Simulation summary

Calculations on monoclinic Au₄Ba₂SiGeS₄Se₄ (P2) with DFT (r2SCAN) yield an E_onset (α = 10 μm⁻¹) of 2.854 eV, a reflectivity R(λ = 589 nm) of 24.43 %, a refractive index n (λ = 589 nm) of 2.954, an extinction coefficient at 589 nm of 0.033, a refractive index n (λ = 193 nm) of 1.988 and an extinction coefficient at 193 nm of 1.857.